First-principles data

transition-state theory on ωB97M-V//r2SCAN+rVV10 gives the reaction OH* + pyrrole → NC4H4* + H2O on amorphous Al2O3 with 7.2 OH per nm² (1.11 nm² cell, gas at 10 Pa) (remark: r2SCAN+rVV10 missed its lab check on sticking probabilities; includes a surface proton's move; one patch of a glass that a learned potential made; other bonds change too; the slab has a lower form) an Arrhenius activation energy of the reaction from the adsorbed state at 250 °C of 0.98 eV and a log10[k(250 °C)/s⁻¹] for the adsorbed precursor state reacting of 2.1.
transition-state theory on optB88-vdW//r2SCAN+rVV10 gives the reaction Hf(MeCp)2Me2 → Hf(MeCp)Me2* + MeCp* (Hf(MeCp)2Me2 = dimethylbis(methylcyclopentadienyl)hafnium) on bare (111) face of platinum (1.07 nm² surface unit cell, gas-phase pressure of 10 Pa) (remark: r2SCAN+rVV10 missed its lab check on sticking probabilities; a higher saddle may lie on the way; a lower, reacted state exists; crowded by its periodic images; its electronic state is in doubt; the saddle may be that of another motion) an Arrhenius activation energy of the reaction from the adsorbed state at 250 °C of 0.08 eV, a log10[k(250 °C)/s⁻¹] for the adsorbed precursor state reacting of 11.7, a log10(k_rev/s⁻¹) at 250 °C of -1.5 and a log10 of the reaction probability per impingement at T = 250 °C of 0.0.
transition-state theory on ωB97M-V//r2SCAN+rVV10 predicts that the reaction N-H* + BuCCH → N-(BuCCH·H)* (BuCCH = 1-hexyne) on amorphous Si3N4 with 4.3 NH2 and 4.3 NH per nm² (1.16 nm² cell, gas at 10 Pa) (remark: r2SCAN+rVV10 missed its lab check on sticking probabilities; its edge-sharing tetrahedra may be unusually reactive; one patch of a glass that a learned potential made; the slab has a lower form; with estimated vibrations) has an Arrhenius activation energy of the reaction from the adsorbed state at 250 °C of 1.93 eV, a log10[k(250 °C)/s⁻¹] for the adsorbed precursor state reacting of -7.1, a log10(k_rev/s⁻¹) at 250 °C of -15.5 and a log10 of the reaction probability per impingement at T = 250 °C of -17.2.
transition-state theory on optB88-vdW//r2SCAN+rVV10 gives the reaction aniline → NHPh* + H* (by N-H scission, opening one of the surface's Si-O bonds) on methylated a-SiO₂ slab modeling SiOCH, bearing 2.8 Si-CH₃ groups and 1.4 OH groups per nm² (1.45 nm² surface unit cell, gas-phase pressure of 10 Pa) (remark: r2SCAN+rVV10 missed its lab check on sticking probabilities; one patch of a glass that a learned potential made; the slab may have a lower form) an Arrhenius activation energy of the reaction from the adsorbed state at 250 °C of 1.51 eV, a log10[k(250 °C)/s⁻¹] for the adsorbed precursor state reacting of -2.4, a log10(k_rev/s⁻¹) at 250 °C of 3.5 and a lg(r_f / s⁻¹) per site, reverse reaction excluded, T = 250 °C of -5.8.
transition-state theory on r2SCAN+rVV10 gives the reaction Ru(tmm)(CO)3 → Ru(tmm)(CO)2* + CO (Ru(tmm)(CO)3 = tricarbonyl(trimethylenemethane)ruthenium) at a full inhibitor layer of ethanol (bound by EtOH + OH* → C2H5O* + H2O; 5.9 per nm²), less one molecule per cell, on a-HfO₂ with an OH site density of 6.7 sites/nm² (1.19 nm² surface unit cell, gas-phase pressure of 10 Pa) (remark: not checked against measurements; one patch of a glass that a learned potential made; with estimated vibrations) an Arrhenius activation energy of the reaction from the adsorbed state at 250 °C of 2.32 eV, a lg(A/s⁻¹) for the forward reaction of the adsorbed reactant, T = 250 °C of 13.2, a log10[k(250 °C)/s⁻¹] for the adsorbed precursor state reacting of -9.2, a log10(k_rev/s⁻¹) at 250 °C of 10.6, an Arrhenius desorption energy E_des of the gaseous product, T = 250 °C of 0.44 eV and a log10 of the pre-exponential factor for product desorption in s⁻¹ at 250 °C of 13.9.
transition-state theory on r2SCAN+rVV10 predicts that the reaction Ru(dmbd)(CO)3 → Ru(CO)3* + dmbd* (Ru(dmbd)(CO)3 = tricarbonyl(2,3-dimethylbutadiene)ruthenium) on bare (110) face of molybdenum (1.12 nm² surface unit cell, gas-phase pressure of 10 Pa) (remark: this method missed its lab check on sticking probabilities; from a constrained structure, not a true saddle; with estimated vibrations) has an Arrhenius activation energy of the reaction from the adsorbed state at 250 °C of 0.91 eV, a lg(A/s⁻¹) for the forward reaction of the adsorbed reactant, T = 250 °C of 12.9, a log10[k(250 °C)/s⁻¹] for the adsorbed precursor state reacting of 4.2, a log10(k_rev/s⁻¹) at 250 °C of -1.7 and a log10 of the reaction probability per impingement at T = 250 °C of 0.0.
transition-state theory on r2SCAN+rVV10 predicts that the reaction Hf(NMe2)4 → C8H23HfN4* + H* (by C-H scission; Hf(NMe2)4 = tetrakis(dimethylamido)hafnium) at a full inhibitor layer of trimethoxy(propyl)silane (bound by Si(nPr)(OMe)3 → SiC5H13O2* + CH2O* + ½ H2; 2.0 per nm²) on bare W(110) (1.48 nm² cell, gas at 10 Pa) (remark: not checked against measurements; an unconfirmed saddle; the inhibitors move aside, over an unknown barrier; with estimated vibrations) has an Arrhenius activation energy of the reaction from the adsorbed state at 250 °C of 1.21 eV, a lg(A/s⁻¹) for the forward reaction of the adsorbed reactant, T = 250 °C of 8.5, a log10[k(250 °C)/s⁻¹] for the adsorbed precursor state reacting of -3.1, a log10(k_rev/s⁻¹) at 250 °C of 4.0 and a log10 of the reaction probability per impingement at T = 250 °C of -14.7.
transition-state theory on r2SCAN+rVV10 gives the reaction C4H9S* + H2O → BuSH + OH* at a full inhibitor layer of butanethiol (bound by BuSH + OH* → C4H9S* + H2O; 4.1 per nm²) on amorphous WO₃, OH coverage 4.1 nm⁻² (native WOx model) (1.46 nm² surface unit cell, gas-phase pressure of 10 Pa) (remark: this method missed its lab check on layers' densities and losses; an approximate top, which may be no true saddle; one patch of a glass that a learned potential made; with estimated vibrations) an Arrhenius activation energy of the reaction from the adsorbed state at 250 °C of 1.52 eV, a lg(A/s⁻¹) for the forward reaction of the adsorbed reactant, T = 250 °C of 13.6, a log10[k(250 °C)/s⁻¹] for the adsorbed precursor state reacting of -1.1, a log10(k_rev/s⁻¹) at 250 °C of -2.9 and a log10 of the reaction probability per impingement at T = 250 °C of -11.8.
transition-state theory on rev-vdW-DF2//r2SCAN+rVV10 gives the reaction [C4H10O3P]* + Ru(dmbd)(CO)3 → [C4H10O3P]Ru(dmbd)(CO)2* + CO (Ru(dmbd)(CO)3 = tricarbonyl(2,3-dimethylbutadiene)ruthenium) at a full inhibitor layer of butylphosphonic acid (bound by BuPO3H2 → PC4H10O3* + ½ H2; 5.6 per nm²) on clean (100) surface of TiN (1.78 nm² surface unit cell, gas-phase pressure of 10 Pa) (remark: not checked against measurements; from a constrained structure, not a true saddle; with estimated vibrations) an Arrhenius activation energy of the reaction from the adsorbed state at 250 °C of 7.63 eV, a log10[k(250 °C)/s⁻¹] for the adsorbed precursor state reacting of -62.4 and a log10 of the reaction probability per impingement at T = 250 °C of -78.2.
transition-state theory on optB88-vdW//r2SCAN+rVV10 gives the reaction aniline → C6H6N* + H* (by C-H scission) on clean (110) surface of RuO₂ (1.18 nm² surface unit cell, gas-phase pressure of 10 Pa) (remark: r2SCAN+rVV10 missed its lab check on sticking probabilities; its electronic state is in doubt; r2SCAN+rVV10's magnetism here may be an artefact; with estimated vibrations) an Arrhenius activation energy of the reaction from the adsorbed state at 250 °C of 0.55 eV, a log10[k(250 °C)/s⁻¹] for the adsorbed precursor state reacting of 7.5, a log10(k_rev/s⁻¹) at 250 °C of 7.9 and a lg(r_f / s⁻¹) per site, reverse reaction excluded, T = 250 °C of 4.4.
transition-state theory on optB88-vdW//r2SCAN+rVV10 predicts that the reaction HfCl4 → HfCl3* + Cl* at a full inhibitor layer of (dimethylamino)trimethylsilane (bound by SiMe3(NMe2) → SiC5H14N* + ½ H2; 2.0 per nm²), less one molecule per cell, on bare (100) face of copper (1.01 nm² surface unit cell, gas-phase pressure of 10 Pa) (remark: not checked against measurements; with estimated vibrations) has an Arrhenius activation energy of the reaction from the adsorbed state at 250 °C of 0.33 eV, a log10[k(250 °C)/s⁻¹] for the adsorbed precursor state reacting of 9.9, a log10(k_rev/s⁻¹) at 250 °C of 12.1 and a lg(r_f / s⁻¹) per site, reverse reaction excluded, T = 250 °C of 4.1.
transition-state theory on r2SCAN+rVV10 predicts that the reaction [C2H3O2]* + MoO2Cl2 → Cl* + [C2H3O2]MoO2Cl* at a full inhibitor layer of acetic acid (bound by AcOH → C2H3O2* + ½ H2; 7.6 per nm²), less one molecule per cell, on bare Ru(0001) (1.57 nm² cell, gas at 10 Pa) (remark: not checked against measurements; from a constrained structure, not a true saddle; the adsorbed precursor is ionized, so this holds only at about one per cell; the top may be a constrained point on the way into the layer; with estimated vibrations) has an Arrhenius activation energy of the reaction from the adsorbed state at 400 °C of 0.14 eV, a lg(A/s⁻¹) for the forward reaction of the adsorbed reactant, T = 400 °C of 12.2, a log10[k(400 °C)/s⁻¹] for the adsorbed precursor state reacting of 11.1 and a lg(r_f / s⁻¹) per site, reverse reaction excluded, T = 400 °C of 2.9.